crystal & case & method & remark & result \\
\hline
gaseous SbF2Cl & name: chlorodifluoroantimony & B2GP-PLYP-D3(BJ)//ωB97X-D3(BJ) & not checked against measurements & vertical ionization energy 11.54 eV; adiabatic ionization energy 11.25 eV; vertical electron affinity 0.17 eV; adiabatic electron affinity 1.41 eV; anion vertical detachment energy 3.22 eV \\
gaseous Se(SiMe3)F & name: fluoro(trimethylsilyl)selenium & ωB97M-V//ωB97X-D3(BJ) & not checked against measurements & vertical ionization energy 8.80 eV; adiabatic ionization energy 8.46 eV; vertical electron affinity 0.05 eV; adiabatic electron affinity (the anion is rearranged) 2.03 eV; anion vertical detachment energy (the anion is rearranged) 3.76 eV \\
gaseous Nb(NH2)2 & name: diamidoniobium & r2SCAN-D4//ωB97X-D3(BJ) & not checked against measurements & vertical ionization energy 6.73 eV; adiabatic ionization energy 6.27 eV; vertical electron affinity 0.17 eV; adiabatic electron affinity 0.23 eV; anion vertical detachment energy 0.22 eV \\
gaseous IrCp(CO)2 & name: dicarbonyl(cyclopentadienyl)iridium & ωB97M-V//ωB97X-D3(BJ) & not checked against measurements & vertical ionization energy 7.66 eV; adiabatic ionization energy 7.36 eV; adiabatic electron affinity 0.08 eV; anion vertical detachment energy 1.23 eV \\
gaseous ZnMe(StBu) & name: (tert-butanethiolato)(methyl)zinc & PBE0-D3(BJ)//ωB97X-D3(BJ) & not checked against measurements & vertical ionization energy 8.31 eV; adiabatic ionization energy 8.15 eV; adiabatic electron affinity 0.05 eV; anion vertical detachment energy 0.93 eV \\
gaseous MnH(CO)3 & name: tricarbonylhydridomanganese & B2GP-PLYP-D3(BJ)//ωB97X-D3(BJ) & not checked against measurements; a ground state's spin is unsure; spin-contaminated & vertical ionization energy 7.55 eV; adiabatic ionization energy 7.03 eV; vertical electron affinity 0.71 eV; adiabatic electron affinity 1.29 eV \\
gaseous ZnCl(OAc) & name: (acetato)chlorozinc & PBE0-D3(BJ)//ωB97X-D3(BJ) & not checked against measurements & vertical ionization energy 10.50 eV; adiabatic ionization energy (the cation is rearranged) 10.14 eV; adiabatic electron affinity 0.86 eV; anion vertical detachment energy 2.14 eV \\
gaseous C2H2 & name: acetylene & PBE0-D3(BJ)//ωB97X-D3(BJ) & - & vertical ionization energy 11.29 eV; adiabatic ionization energy 11.15 eV \\
gaseous ZrCp(OH) & name: (cyclopentadienyl)(hydroxo)zirconium & CCSD(T)//ωB97X-D3(BJ) & not checked against measurements & vertical ionization energy 5.89 eV; adiabatic ionization energy 5.86 eV; vertical electron affinity 0.21 eV \\
gaseous ScMe3 & name: trimethylscandium & PBE0-D3(BJ)//ωB97X-D3(BJ) & not checked against measurements & vertical ionization energy 8.58 eV; adiabatic ionization energy 7.99 eV; vertical electron affinity 0.50 eV; adiabatic electron affinity 0.68 eV; anion vertical detachment energy 0.79 eV \\
gaseous HfF2Cl & name: chlorodifluorohafnium & B2GP-PLYP-D3(BJ)//ωB97X-D3(BJ) & not checked against measurements & vertical ionization energy 8.25 eV; adiabatic ionization energy 7.96 eV; vertical electron affinity 1.26 eV; adiabatic electron affinity 1.28 eV; anion vertical detachment energy 1.38 eV \\
gaseous GaMeBr & name: bromo(methyl)gallium & CCSD(T)//ωB97X-D3(BJ) & not checked against measurements & vertical ionization energy 7.93 eV; adiabatic ionization energy 6.88 eV; vertical electron affinity 1.52 eV; adiabatic electron affinity 2.03 eV; anion vertical detachment energy 2.45 eV \\
gaseous OF & name: oxygen monofluoride & CCSD(T)//ωB97X-D3(BJ) & not checked against measurements & vertical ionization energy 12.89 eV; vertical electron affinity 1.76 eV; anion vertical detachment energy 2.48 eV \\
gaseous aniline & - & ωB97M-V//ωB97X-D3(BJ) & - & vertical ionization energy 7.92 eV; adiabatic ionization energy 7.58 eV \\
gaseous BF(OH)2 & name: fluorodihydroxyborane & PBE0-D3(BJ)//ωB97X-D3(BJ) & not checked against measurements & vertical ionization energy 12.46 eV; adiabatic ionization energy 11.95 eV \\
gaseous GaI2 & name: gallium diiodide & r2SCAN-D4//ωB97X-D3(BJ) & not checked against measurements & vertical ionization energy 8.28 eV; adiabatic ionization energy 7.50 eV; adiabatic electron affinity 3.03 eV \\
gaseous ZrCl2Br & name: bromodichlorozirconium & B2GP-PLYP-D3(BJ)//ωB97X-D3(BJ) & - & vertical ionization energy 7.94 eV \\
gaseous GeCl4(py) & name: tetrachloro(pyridine)germanium & B2GP-PLYP-D3(BJ)//ωB97X-D3(BJ) & not checked against measurements & vertical ionization energy 10.35 eV; vertical electron affinity 0.20 eV; adiabatic electron affinity (the anion is in loosely held pieces) 1.99 eV; anion vertical detachment energy (the anion is in loosely held pieces) 3.79 eV \\
gaseous GaHFCl & name: chlorofluorohydridogallium & ωB97M-V//ωB97X-D3(BJ) & - & vertical ionization energy 12.02 eV \\
gaseous AlH3 & name: aluminium trihydride & r2SCAN-D4//ωB97X-D3(BJ) & this method's mean absolute error is over its lab check's limit & vertical ionization energy 11.01 eV \\
gaseous CuO2 & name: copper dioxide & PBE0-D3(BJ)//ωB97X-D3(BJ) & not checked against measurements; the double hybrid and the other functionals disagree; a ground state's spin is unsure & vertical ionization energy 10.77 eV; vertical electron affinity 3.23 eV; adiabatic electron affinity 3.22 eV \\
gaseous Fe(CO)2(NO) & name: dicarbonyl(nitrosyl)iron & PBE0-D3(BJ)//ωB97X-D3(BJ) & not checked against measurements & vertical ionization energy 7.79 eV; adiabatic ionization energy 7.28 eV; vertical electron affinity 1.47 eV \\
gaseous AuMe2 & name: dimethylgold & ωB97M-V//ωB97X-D3(BJ) & not checked against measurements & vertical ionization energy 8.45 eV; adiabatic ionization energy 7.40 eV; vertical electron affinity 1.76 eV; adiabatic electron affinity 2.72 eV; anion vertical detachment energy 3.42 eV \\
gaseous SiMe2(NHtBu) & name: (tert-butylamido)dimethylsilicon & ωB97M-V//ωB97X-D3(BJ) & not checked against measurements & vertical ionization energy 6.42 eV; adiabatic ionization energy 5.28 eV; vertical electron affinity 0.25 eV; adiabatic electron affinity 0.93 eV; anion vertical detachment energy 1.67 eV \\